formula & space group & system & method & remark & result \\
\hline
RuFe2Pd & P4/mmm, tetragonal & uniaxial strain ∥ [100]: -1.6% & MACE-MPA-0 (machine-learned potential) & - & energy relative to the unstrained structure 0.368 meV per atom; uniaxial stress σ (positive in tension) -0.584 GPa \\
TlIn3SbBi3 & Amm2, orthorhombic & +3% equibiaxial strain in (001) & DFT-PBE & doubtful & energy relative to the unstrained structure 8.256 meV per atom \\
2H-Si0.5Ge0.5 & - & uniaxial strain ∥ [11-20]: +1.2% & DFT-PBEsol & - & energy relative to the unstrained structure 1.364 meV per atom; uniaxial stress σ (positive in tension) 1.792 GPa \\
wurtzite InN & P63mc & -2.4% biaxial strain in the (11-20) plane & WC & - & energy relative to the unstrained structure 12.03 meV per atom; average in-plane stress (σxx + σyy)/2 (tensile > 0) -4.935 GPa \\
B4As3Sb & Cm, monoclinic & -2% equibiaxial strain in (001) & DFT (LDA) & - & energy relative to the unstrained structure 11.90 meV per atom; average in-plane stress (σxx + σyy)/2 (tensile > 0) -6.770 GPa \\
CaCu2ZrS4 & Pc & +3.6% biaxial strain in the (100) plane, other dimensions held & DFT-PBEsol & - & energy relative to the unstrained structure 25.35 meV per atom; average in-plane stress (σxx + σyy)/2 (tensile > 0) 5.974 GPa \\
BiSc2InN4 & P4/mmm, tetragonal & +2% (001) biaxial strain, out-of-plane dimension fixed & PET-OMat-S (machine-learned potential) & - & energy relative to the unstrained structure 12.15 meV per atom; average in-plane stress (σxx + σyy)/2 (tensile > 0) 6.856 GPa \\
Rh5B4 & P6_3/mmc, hexagonal & uniaxial strain ∥ [11-20]: -1% & MACE-MPA-0 (machine-learned potential) & - & energy relative to the unstrained structure 0.537 meV per atom; uniaxial stress σ (positive in tension) -1.555 GPa \\
Ba2CaTi3O9 & P4/mmm, tetragonal & +0.5% equibiaxial strain in (001) & DFT-PBE & - & energy relative to the unstrained structure 0.590 meV per atom; average in-plane stress (σxx + σyy)/2 (tensile > 0) 1.609 GPa \\
Ca4Bi2O & I4/mmm & -1.5% uniaxial strain along [001] & MACE-MPA-0+D3(BJ) (machine-learned potential) & - & energy relative to the unstrained structure 1.219 meV per atom; uniaxial stress σ (positive in tension) -0.988 GPa \\
Cs2AgScCl6 & P4/mmm, tetragonal & +0.75% equibiaxial strain in (001) & DFT-PBEsol & - & energy relative to the unstrained structure 0.673 meV per atom; average in-plane stress (σxx + σyy)/2 (tensile > 0) 0.533 GPa \\
Li2SrNb2O7 & Cmcm, orthorhombic & -1.5% equibiaxial strain in (001) & DFT-PBE & - & energy relative to the unstrained structure 3.788 meV per atom; average in-plane stress (σxx + σyy)/2 (tensile > 0) -3.266 GPa \\
Mo3Cr3Si2 & R32, rhombohedral & uniaxial strain ∥ [0001]: -1.5% & CHGNet 0.3.0 (machine-learned potential) & - & energy relative to the unstrained structure 1.559 meV per atom; uniaxial stress σ (positive in tension) -2.570 GPa \\
cubic silver oxide & Pn-3m, cubic & -1.5% (001) biaxial strain, out-of-plane dimension fixed & PET-OMat-S (machine-learned potential) & - & energy relative to the unstrained structure 3.832 meV per atom; average in-plane stress (σxx + σyy)/2 (tensile > 0) -2.229 GPa \\
Cs4LiAgV2O8 & Cm, monoclinic & uniaxial strain ∥ [100]: -3% & DFT-PBEsol & - & energy relative to the unstrained structure 1.711 meV per atom; uniaxial stress σ (positive in tension) -0.893 GPa \\
aluminum antimonide & F-43m, cubic & uniaxial strain ∥ [110]: -2.4% & PBE+D3(BJ) & - & energy relative to the unstrained structure 4.306 meV per atom; uniaxial stress σ (positive in tension) -1.972 GPa \\